compound	symmetry	theory	electron effective mass [m₀]
Cs2InBiBr6	Fm-3m	HSE06 hybrid DFT	0.19